Calculated properties

MnCoGe (manganese cobalt germanide) [Pnma] by DFT-r2SCAN -> volume 13.0 Å³ per atom
KAg2I3 (potassium silver iodide) [R3m] by HSEsol -> volume 37.1 Å³ per atom
KRuF4 (potassium ruthenium fluoride) [Cmcm] by DFT-r2SCAN -> volume 15.9 Å³ per atom
VMnB8 (vanadium manganese boride) [C2/m] by DFT-r2SCAN -> volume 7.5 Å³ per atom